DFT results

Co₂Mn (Fd-3m, no. 227) (keeping the TiCo₂ lattice) was studied in WC, where its density of states within about 0.2 eV of the Fermi level equals 1.127 states/eV per atom, its spin polarisation near the Fermi level equals -54.58 % and its largest spin moment on one atom equals 3.288 μB.

Ca₅In (C2/m, no. 12) was studied in r²SCAN (remark: doubtful), where its density of states within about 0.2 eV of the Fermi level equals 0.839 states/eV per atom.

Within r²SCAN, GeMnS₃ (Cmcm, no. 63) is found to have a density of states within about 0.2 eV of the Fermi level of 0.448 states/eV per atom, a spin polarisation near the Fermi level of 44.63 % and a largest spin moment on one atom of 3.539 μB.

AlNi₂Sc₃ (P4/mmm, no. 123) was studied in LAK, where its density of states within about 0.2 eV of the Fermi level equals 0.604 states/eV per atom.

Nb₃Sb₂ (R-3m, no. 166) (under 2 GPa) was studied in r2SCAN+D3(BJ)-ATM, where its density of states within about 0.2 eV of the Fermi level equals 0.656 states/eV per atom.

Within LDA, CPbTm₃ (Pm-3m, no. 221) is found to have a density of states within about 0.2 eV of the Fermi level of 3.918 states/eV per atom, a spin polarisation near the Fermi level of -96.89 % and a largest spin moment on one atom of 1.540 μB.

Ni₃RuSi₂ (P-6m2, no. 187) was studied in optB88-vdW, where its density of states within about 0.2 eV of the Fermi level equals 0.588 states/eV per atom.

Within GGA-PBEsol, CCr₂In (P6₃/mmc, no. 194) is found to have a density of states within about 0.2 eV of the Fermi level of 1.032 states/eV per atom, a spin polarisation near the Fermi level of 17.15 % and a largest spin moment on one atom of 0.562 μB.

CoNi2 (C2/m) was studied in GGA-PBEsol, where its density of states within about 0.2 eV of the Fermi level equals 1.068 states/eV per atom, its spin polarisation near the Fermi level equals -71.00 % and its largest spin moment on one atom equals 1.660 μB.

CrHf₂Zn (P4/mmm, no. 123) (keeping the Ti₂CrZn lattice) was studied in AM05, where its density of states within about 0.2 eV of the Fermi level equals 0.864 states/eV per atom and its mean Fermi velocity equals 3.489 10⁵ m/s.

β-PtTi was studied in HSE, where its density of states within about 0.2 eV of the Fermi level equals 0.884 states/eV per atom and its mean Fermi velocity equals 5.425 10⁵ m/s.

Within r²SCAN, ScTaC2 (Pmmn) (-3% uniaxial strain along [100]) is found to have a density of states within about 0.2 eV of the Fermi level of 0.123 states/eV per atom, an energy relative to the unstrained cell of 15.95 meV/atom and a uniaxial stress, positive in tension of -14.51 GPa.

L10 RhV (under 3 GPa) was studied in AM05, where its density of states within about 0.2 eV of the Fermi level equals 1.058 states/eV per atom and its mean Fermi velocity equals 4.510 10⁵ m/s.

Within vdW-DF3-opt1, AgZnTe2 (I-42d) is found to have a density of states within about 0.2 eV of the Fermi level of 0.653 states/eV per atom.

NaCl-type HgTe (under 2 GPa) was studied in GGA-PBEsol, where its density of states within about 0.2 eV of the Fermi level equals 0.536 states/eV per atom and its mean Fermi velocity equals 9.232 10⁵ m/s.

Ag₂GeSnTe₄ (Fmm2, no. 42) was studied in r²SCAN, where its density of states within about 0.2 eV of the Fermi level equals 0.056 states/eV per atom.